{"formula": "Ba₂I₆Sr", "sg": "P6̄2m", "xc": "r²SCAN", "compression modulus [GPa]": 25}
{"formula": "PbSe2", "sg": "Pnma", "xc": "HSE06", "theoretical direct gap Eg,dir [eV]": 0.479}
{"formula": "Mo2GeSe6", "sg": "C2/m", "xc": "PBEsol+DMFT", "theoretical VBM–CBM gap [eV]": 0.00}
{"formula": "Se₂Sn₃Te₄", "sg": "P6̄m2", "case": "on the lattice of Mo3Se2Te4", "xc": "HSE06", "theoretical VBM–CBM gap [eV]": 0.00}